DFT results

DFT-r2SCAN predicts that Au replacing Zn (AuZn) in rhombohedral indium gallium zinc oxide (ZnInGaO4) (space group R3m, no. 160) has a nearest-neighbor Au-O distance (charge state +2) of 2.00 Å, an Au off-site displacement, q = +2 of 0.30 Å, a nearest-neighbor Au-O distance (charge state +1) of 2.02 Å, an Au off-site displacement, q = +1 of 0.42 Å, a nearest-neighbor Au-O distance (charge state 0) of 2.07 Å and an Au off-site displacement, q = 0 of 0.08 Å.
DD-RSH-CAM gives Au replacing Ti (AuTi) in anatase titanium dioxide (space group I4_1/amd, no. 141) a nearest-neighbor Au-O distance (charge state +1) of 1.96 Å, an Au off-site displacement, q = +1 of 0.00 Å, a nearest-neighbor Au-O distance (charge state 0) of 1.96 Å, an Au off-site displacement, q = 0 of 0.09 Å, a nearest-neighbor Au-O distance (charge state -1) of 1.93 Å and an Au off-site displacement, q = -1 of 0.75 Å.
DFT-HSE06 predicts that Au replacing Zr (AuZr) in orthorhombic perovskite lead zirconate (space group Pbam, no. 55) has a nearest-neighbor Au-O distance (charge state +1) of 2.00 Å, an Au off-site displacement, q = +1 of 0.10 Å, a nearest-neighbor Au-O distance (charge state -1) of 2.01 Å, an Au off-site displacement, q = -1 of 0.09 Å, a nearest-neighbor Au-O distance (charge state -3) of 2.00 Å and an Au off-site displacement, q = -3 of 1.12 Å.
DFT-HSE06 gives Au on Si's site in Si2ON2 (space group Cmc21) a nearest-neighbor Au-O distance (charge state +1) of 1.91 Å, an Au off-site displacement, q = +1 of 0.40 Å, a nearest-neighbor Au-O distance (charge state 0) of 1.95 Å, an Au off-site displacement, q = 0 of 0.44 Å, a nearest-neighbor Au-N distance (charge state -1) of 1.95 Å and an Au off-site displacement, q = -1 of 0.48 Å.
DD-RSH-CAM gives an interstitial Au atom (Au_i) in bixbyite indium oxide (space group Ia-3, no. 206) a nearest-neighbor Au-O distance (charge state +5) of 1.99 Å, a nearest-neighbor Au-O distance (charge state +4) of 2.00 Å, a nearest-neighbor Au-O distance (charge state +3) of 2.00 Å, a nearest-neighbor Au-O distance (charge state +2) of 2.00 Å and a nearest-neighbor Au-O distance (charge state +1) of 2.00 Å.
DFT-r2SCAN gives Au replacing Zr (AuZr) in tetragonal zirconia (remark: this charge state isn't settled) a nearest-neighbor Au-O distance (charge state +3) of 1.94 Å, an Au off-site displacement, q = +3 of 0.28 Å, a nearest-neighbor Au-O distance (charge state -2) of 2.14 Å and an Au off-site displacement, q = -2 of 0.21 Å.
DFT-HSE06 predicts that an interstitial Au atom (Au_i) in A-type lanthanum oxide has a nearest-neighbor Au-O distance (charge state +3) of 2.01 Å, a nearest-neighbor Au-O distance (charge state +1) of 2.00 Å and a nearest-neighbor Au-O distance (charge state -1) of 2.73 Å.
DFT-HSE06 gives an interstitial Au atom (Au_i) in quartz (silica) (space group P3_221, no. 154) a nearest-neighbor Au-O distance (charge state +2) of 2.03 Å, a nearest-neighbor Au-O distance (charge state +1) of 2.07 Å and a nearest-neighbor Au-Si distance (charge state -1) of 2.31 Å.
DFT-r2SCAN gives an interstitial Au atom (Au_i) in beta-gallium oxide (space group C2/m, no. 12) (remark: the guest may have taken a host atom's site; this charge state isn't settled) a nearest-neighbor Au-O distance (charge state +4) of 1.92 Å.
DFT-r2SCAN predicts that Au replacing Zr (AuZr) in orthorhombic ordered Hf0.5Zr0.5O2 (space group Cmmm, no. 65) has a nearest-neighbor Au-O distance (charge state -3) of 2.00 Å and an Au off-site displacement, q = -3 of 1.14 Å.
DFT-HSE06 predicts that Au on Si's site in ZrSiO4 (space group I41/amd) has a nearest-neighbor Au-O distance (charge state +1) of 1.85 Å, an Au off-site displacement, q = +1 of 0.06 Å, a nearest-neighbor Au-O distance (charge state 0) of 1.90 Å, an Au off-site displacement, q = 0 of 0.01 Å, a nearest-neighbor Au-O distance (charge state -1) of 1.94 Å and an Au off-site displacement, q = -1 of 0.01 Å.
DD-RSH-CAM predicts that an interstitial Au atom (Au_i) in α-niobium dioxide (space group I4_1/a, no. 88) (remark: this charge state isn't settled) has a nearest-neighbor Au-O distance (charge state +3) of 2.02 Å, a nearest-neighbor Au-O distance (charge state +2) of 2.00 Å and a nearest-neighbor Au-O distance (charge state +1) of 2.01 Å.